{"compound": "bare (1-102) surface of α-Al2O3", "system": "etch step CF3I(g) → CF3 (on 1 Al and 1 O) + I (on 2 Al) (CF3I breaking its C-I bond), 1.22 nm² supercell", "method": "r²SCAN+rVV10", "energy of the highest occupied state of the initial slab, referenced to vacuum [eV]": -6.57, "LUMO level of the slab before the etch step (E_vac = 0) [eV]": -1.81, "change in surface-normal dipole per cell at the TS vs. the pre-reaction surface (outward positive) [e Å]": -0.14}
{"compound": "α-cristobalite SiO2(101) surface with 4.9 single silanol groups/nm²", "system": "reaction O-AlCl2* + H2O2 → O-AlCl(OOH)* + HCl (co-reactant's ligand exchange; following O-H* + AlCl3 → O-AlCl2* + HCl; the grafted Al is bonded to one O and one OH of the surface), 1.63 nm² surface cell", "method": "r²SCAN+rVV10", "energy of the slab's highest occupied state with respect to vacuum prior to reaction [eV]": -8.35, "vacuum-aligned lowest empty level of the slab before the surface reaction [eV]": -1.95, "out-of-plane dipole moment change per cell from the starting surface to the transition state (outward positive) [e Å]": 0.32}
{"compound": "slab of Ge(111) whose top-layer atoms are each capped with one F", "system": "etch step H(g) → H (on the site's neighbour Ge), with the surface's Ge-Ge parted (the first reaction of H• near the Ge-Ge back bond of (*Ge)2GeF2; once the site has reacted with 1 F2), 1.25 nm² supercell", "method": "r²SCAN+rVV10", "remark": "an adsorbed atom starts beneath the surface; its k-points omit Γ, so the gap may be too wide", "energy of the highest occupied state of the initial slab, referenced to vacuum [eV]": -7.59, "LUMO level of the slab before the etch step (E_vac = 0) [eV]": -6.09}
{"compound": "OH-terminated amorphous InGaZnO4 (6.9 OH nm⁻²)", "system": "reaction O-H* + Sn(OMe)4 → O-Sn(OMe)3* + MeOH (first ligand exchange), 1.16 nm² surface cell", "method": "r²SCAN+rVV10", "remark": "one patch of a glass that a learned potential made", "post-reaction HOMO level of the slab relative to E_vac (any gaseous by-product removed) [eV]": -5.66, "energy of the slab's lowest unoccupied state relative to the vacuum level after reaction and removal of any gas-phase product [eV]": -3.83, "shift in the cell's dipole toward the vacuum after the step and purge of any gaseous product, referenced to the pre-step surface [e Å]": 0.11}
{"compound": "(0001) surface of β-Si3N4 covered with NH2 (6.0 nm⁻²) and NH (6.0 nm⁻²)", "system": "reaction N-Zr(C5H5)(NMe2)2* + N2H4 → N-Zr(C5H5)(NMe2)(NHNH2)* + HNMe2 (co-reactant's ligand exchange; following N-H* + ZrCp(NMe2)3 → N-Zr(C5H5)(NMe2)2* + HNMe2; the grafted Zr is bonded to one NH of the surface), 1.50 nm² surface cell", "method": "r²SCAN+rVV10", "energy of the slab's highest occupied state with respect to vacuum prior to reaction [eV]": -4.34, "vacuum-aligned lowest empty level of the slab before the surface reaction [eV]": -0.77, "out-of-plane dipole moment change per cell from the starting surface to the transition state (outward positive) [e Å]": 0.18, "Hirshfeld charge on the reacting Zr atom in the transition state [e]": 0.94}
{"compound": "clean (110) surface of AlAs", "system": "reaction GaCl3(g) → GaCl2* + Cl* (dissociative adsorption; GaCl2 goes to the As atom and Cl to the Al atom) at two bonded surface atoms (bare Al and bare As), 1.36 nm² surface cell", "method": "r²SCAN+rVV10", "remark": "its k-points omit Γ, so the gap may be too wide", "energy of the slab's highest occupied state with respect to vacuum prior to reaction [eV]": -5.81, "vacuum-aligned lowest empty level of the slab before the surface reaction [eV]": -3.96}
{"compound": "(000-1)-oriented 4H-SiC with its surface capped by H atoms", "system": "reaction Cl(g) + H* → HCl(g) (abstraction by a radical) at a surface C atom, 0.98 nm² surface cell", "method": "r²SCAN+rVV10", "remark": "its k-points omit Γ, so the gap may be too wide", "energy of the slab's highest occupied state with respect to vacuum prior to reaction [eV]": -4.17, "vacuum-aligned lowest empty level of the slab before the surface reaction [eV]": -0.93, "post-reaction HOMO level of the slab relative to E_vac (any gaseous by-product removed) [eV]": -4.28, "energy of the slab's lowest unoccupied state relative to the vacuum level after reaction and removal of any gas-phase product [eV]": -2.99}
{"compound": "hydroxylated monoclinic HfO2 (-111) with terminal and bridging OH densities of 2.3 and 2.3 nm⁻² respectively", "system": "reaction O-H* + TiF4 → O-TiF3* + HF (first ligand exchange), 1.31 nm² surface cell", "method": "r²SCAN+rVV10", "post-reaction HOMO level of the slab relative to E_vac (any gaseous by-product removed) [eV]": -7.60, "energy of the slab's lowest unoccupied state relative to the vacuum level after reaction and removal of any gas-phase product [eV]": -3.66, "shift in the cell's dipole toward the vacuum after the step and purge of any gaseous product, referenced to the pre-step surface [e Å]": -0.41}
{"compound": "silicon (001)-2x1 passivated with hydrogen except at the sites involved", "system": "reaction F* + H* → HF(g) (recombinative desorption) at facing atoms of two dimer rows (Ge-F and Ge-H), 2.36 nm² surface cell", "method": "r²SCAN+rVV10", "remark": "a state with two lone dangling bonds may have a lower, spin-polarized form; its k-points omit Γ, so the gap may be too wide", "post-reaction HOMO level of the slab relative to E_vac (any gaseous by-product removed) [eV]": -5.12, "energy of the slab's lowest unoccupied state relative to the vacuum level after reaction and removal of any gas-phase product [eV]": -4.10}
{"compound": "Si(100)-(2×1):H (one H per dimer atom)", "system": "reaction Si-H* + Al2Me6 → Si-Al2Me5* + CH4 (ligand exchange on a hydrogen-ended surface), 1.18 nm² surface cell", "method": "r²SCAN+rVV10", "remark": "its k-points omit Γ, so the gap may be too wide", "energy of the slab's highest occupied state with respect to vacuum prior to reaction [eV]": -5.26, "vacuum-aligned lowest empty level of the slab before the surface reaction [eV]": -3.56, "post-reaction HOMO level of the slab relative to E_vac (any gaseous by-product removed) [eV]": -4.91}
{"compound": "otherwise clean AlN(11-20)", "system": "reaction H2O(g) + H* → OH* + H2(g) (exchange with a surface group; the molecule's H atom bonds to the surface group's H atom, and the rest of the molecule stays on the surface) at a surface Al atom, 1.07 nm² cell", "method": "r²SCAN+rVV10", "remark": "its k-points omit Γ, so the gap may be too wide", "energy of the slab's highest occupied state with respect to vacuum prior to reaction [eV]": -5.75, "vacuum-aligned lowest empty level of the slab before the surface reaction [eV]": -2.32, "post-reaction HOMO level of the slab relative to E_vac (any gaseous by-product removed) [eV]": -5.64, "energy of the slab's lowest unoccupied state relative to the vacuum level after reaction and removal of any gas-phase product [eV]": -2.76}
{"compound": "bixbyite In2O3(111) fluorinated to 10.1 F nm⁻²", "system": "etch step *InF3 + *O + HF(g) + HF(g) → *InF3-F + *O-H + HF(g) (HF splitting its H-F bond over InF3 and O, with a second HF as the proton's relay), at a site with one In that starts bonded to O at 2.09, O at 2.17, O at 2.29, F at 2.11, F at 2.16 and F at 2.24 Å, 1.78 nm² cell", "method": "r²SCAN+rVV10", "remark": "one edge is a state of the slab's back; the surface has many forms, and lower ones may exist", "energy of the highest occupied state of the initial slab, referenced to vacuum [eV]": -7.67, "LUMO level of the slab before the etch step (E_vac = 0) [eV]": -6.16}